First-principles data

We ran PBE on a two-dimensional (2D) nanosheet of TiSeTe (uniaxially strained by -1% along a shortest lattice vector) and found that its calculated band gap is 0.0 eV. When RbIn3C5 in No. 38 is calculated with PBEsol, the calculated band gap is 0.0 eV. We ran HSE06 on ordered Sc0.5Al0.5N in No. 123 and found that its calculated band gap is 1.8 eV. When KRbPb2O3 in No. 166 is calculated with HSE06@PBE, the calculated band gap is 2.2 eV.